Simulation summary

r2SCAN with HSE06 band edges run on TbSF in P4/nmm, Tb-site vacancy (VTb), at the allowed chemical potentials that minimize its formation energy (remark: further charges may be stable) finished: formation energy (EF = Eg/2) = 2.70 eV
r²SCAN run on LiSr4Si4N8F in P4nc, (110) surface, half a layer of N termination above Si finished: N surface-atom displacement along the outward normal, referenced to the slab center = -0.39 Å
r²SCAN run on Fe3Ge4 in C2/m, (010) surface, Fe3Ge4 termination above Fe3Ge4 finished: Fe surface-atom displacement along the outward normal, referenced to the slab center = -0.04 Å, Ge surface-atom displacement along the outward normal, referenced to the slab center = 0.04 Å
r²SCAN run on tungsten aluminum boride MAB phase, (110) surface, B termination above B and, on the other side, Al termination above W finished: surface energy γ̄ (mean of top and bottom surfaces) = 2.89 J m-2, mean direction-averaged surface stress (tensile positive) = 2.6 N/m
r2SCAN with HSE06 band edges run on Sr9Cu2Zn4O14 in C2/m, antisite Zn on the Cu sublattice (ZnCu), at the allowed chemical potentials that minimize its formation energy finished: defect formation energy ΔHD,q (q = +1, EF = EV) = -0.75 eV, defect formation energy ΔHD,q (q = -1, EF = EV) = 5.53 eV
r²SCAN run on carbon (C) in Fd-3m, vacancy–S complex (VC–SC) (remark: at or just beyond a band edge in HSE06) finished: ε(+1/0) − Ev = -0.21 eV
r²SCAN run on hexagonal gallium(III) nitride, Zn–Ca complex (ZnGa–CaGa) finished: pair binding energy (Ca_Ga[0] + Zn_Ga[-1] → (Ca_Ga-Zn_Ga)[-1], > 0 is attractive) = 0.34 eV, pair binding energy (Ca_Ga[-1] + Zn_Ga[-1] → (Ca_Ga-Zn_Ga)[-2], > 0 is attractive) = -0.47 eV
r2SCAN+rVV10 run on Cu2GeTe3 in Imm2, (011) surface, ending in Te over Ge and, on the other side, ending in Cu over Te finished: surface energy γ̄ (mean of top and bottom surfaces) = 0.54 J m-2, mean direction-averaged surface stress (tensile positive) = 0.4 N/m
r2SCAN with HSE06 band edges run on kesterite-type CZGS, Li-on-Zn substitution (LiZn), at the allowed chemical potentials that minimize its formation energy finished: formation energy (EF = Eg/2) = 0.05 eV
r2SCAN+U run on Sr3CoNb2O9 in C2/m, (201) surface, Sr3O3 termination above CoNb2O6, from the bulk band edges finished: CBM depth below vacuum = 1.33 eV
r2SCAN+U run on Sr3NiInO6 in C2/c, (001) surface, half a layer of Ni termination above O, from the bulk band edges finished: IP = 4.99 eV
DD-RSH-CAM run on C20H10BF2N3S4 in P-1, S-site vacancy (VS) finished: ε(+1/0) − Ev = 0.89 eV, Ec − ε(+1/0) = 2.60 eV
r²SCAN run on Cu2SiSe3 in Cc, (13-3) surface, Cu2SiSe3 termination above Cu2SiSe3 finished: surface energy γ̄ (mean of top and bottom surfaces) = 0.36 J m-2, depth of empty surface states below the conduction band minimum = 0.43 eV, mean direction-averaged surface stress (tensile positive) = 0.5 N/m
r²SCAN run on NbNiGe in Pnma, (100) surface, Nb termination above Nb finished: work function = 3.87 eV
r²SCAN run on BaZrGeO5 in C2/c, (110) surface, O termination above Ba finished: filled surface-state level above Ev = 1.15 eV, half the trace of the surface stress tensor (tensile positive) = 2.6 N/m
r2SCAN with HSE06 band edges run on Al2GeSe in I-42d, F-on-Se substitution (FSe) finished: ε(+1/-1) − Ev = 1.05 eV, Ec − ε(+1/-1) = 0.76 eV
r2SCAN with HSE06 band edges run on MgCdSi2P4 in I-4, Li on Cd's site, in the growth that favours it most (remark: further charges may be stable) finished: formation energy (EF = Eg/2) = 0.44 eV
r2SCAN with HSE06 band edges run on β-NaFeO2-type zinc germanium nitride, antisite N on the Ge sublattice (NGe), in equilibrium with the host's decomposition products finished: formation energy (EF = Eg/2) = 7.75 eV
r²SCAN run on ThPtGa in P-62m, Al in dilute solid solution (remark: it replaces Ga) finished: enthalpy of solution at saturation = -0.02 eV, volume change ΔV = 0.6 Å³ per solute atom
r²SCAN run on NpP in Fm-3m finished: electronic density of states N(EF) with SO coupling = 0.52 per eV per atom
r2SCAN+rVV10 run on olivine-type Mg2SnSe4, (121) surface, Se (out of 3 Se) termination above 2 Se (out of 3 Se) and Se finished: computed band gap energy at the crystal face = 1.51 eV
r²SCAN run on Ba6Ag3Au in P2_1/m, Ag_Au + Au_Ag antisite pair, charge: 0 finished: formation energy of a close antisite pair = -0.07 eV
r2SCAN+rVV10 run on TlLuSe2 in R-3m, (0001) surface, half a layer of Tl termination above Se, from the bulk band edges finished: CBM depth below vacuum = 2.35 eV
HSE06 run on hafnium orthosilicate (HfSiO4), interstitial H (H_i) diffusion, zircon-type, q=+1 (remark: this method missed its lab check) finished: Em along [0 0 1] = 0.39 eV
r2SCAN+rVV10 with HSE06 band edges run on CuAlBr4 in P-42c, Ti on Al's site finished: unpaired-spin count for q = +1 = 0.00, unpaired-spin count for q = 0 = 1, unpaired-spin count for q = -1 = 2
r²SCAN run on dicalcium ruthenate (Ca2RuO4) in P2_1/c, Cu in dilute solid solution (remark: it replaces Ru) finished: enthalpy of solution at saturation = 0.50 eV, volume change ΔV = 0.8 Å³ per solute atom, μ_solute = -0.5 μB
r²SCAN run on KYbS2 in R-3m, (10-14) surface, S termination above KYb finished: site-projected magnetic moment of the outermost Yb atoms = 0.73 μB
HSE06 run on Bi2P4O13 in C2/c, (20-1) surface, O termination above O and 2 O, from the bulk band edges finished: IP = 9.51 eV
r2SCAN with HSE06 band edges run on La2YRhO6 in P2_1/c, antisite Y on the La sublattice (YLa), at the allowed chemical potentials that minimize its formation energy finished: formation energy (EF = Eg/2) = 0.63 eV
HSE06 run on MnVF5 in C2/c, (11-2) surface, ending in 2 F over F, from the bulk band edges finished: IP = 7.37 eV
r2SCAN+rVV10 run on C9H10CeNO12 in P-1, (010) surface, half a layer of H termination above H finished: half the trace of the surface stress tensor (tensile positive) = 0.1 N/m
r²SCAN run on CuGeO3 in R-3, (02-21) surface, ending in Cu over O (out of CuO2), O (out of GeO2), O (out of GeO), Ge (out of GeO), GeO (out of GeO2), O, CuO (out of CuO2), Cu, O, O and GeO, from the bulk band edges finished: IP = 6.17 eV